half-Heusler ZnNiSb was studied in HSE06, where its calculated band gap equals 0.00 eV.

Within HSE06, H4PbNCl3 (#146) (+3.38% shear, axes [1-100] and [0001]) is found to have a calculated band gap of 3.50 eV.

Sc6SiGeC2 (#225) (biaxially strained by +1.6% in the (001) plane, cell otherwise fixed) was studied in HSE06, where its calculated band gap equals 0.00 eV.

Within HSEsol, bismuth ferrite (BiFeO3) (#6) (remark: not the ground state) is found to have a calculated band gap of 2.62 eV.

Within HSE06, AgBiSBr2 (Cmcm) is found to have a calculated band gap of 1.34 eV.

Within HSE06, Al7P3Bi2Sb2 (#160) is found to have a calculated band gap of 0.41 eV.

half-Heusler TaRhSn (+3% (001) biaxial strain) was studied in HSE06, where its calculated band gap equals 1.32 eV.

Within HSE06, Ga3BNSb3 (#38) is found to have a calculated band gap of 0.00 eV.

Ti3Co2Ag3 (P-62m) was studied in r²SCAN, where its calculated band gap equals 0.00 eV.

Hf2Ti2O (#123) (+2% [110] uniaxial strain, lateral dimensions fixed) was studied in PBEsol+U, where its calculated band gap equals 0.00 eV.

SO3 (P21/c) was studied in HSE06+D3(BJ), where its calculated band gap equals 7.77 eV.

rock salt barium oxide ([001] axis strained uniaxially by +0.8%) was studied in PBEsol+SOC, where its calculated band gap equals 1.79 eV. In the lab, unstrained BaO (rocksalt, Fm-3m) shows a band gap of 4.0 eV.

In5GaP5As (#156) was studied in PBEsol0, where its calculated band gap equals 1.52 eV.

Cu2CdPbTe4 (#121) was studied in PBEsol, where its calculated band gap equals 0.00 eV.

NbMoSi2 (P3m1) was studied in HSE12s, where its calculated band gap equals 0.00 eV.

Within DD-r2SCANH+SOC, Cd3ZnTe4 (Pmm2) is found to have a calculated band gap of 1.62 eV.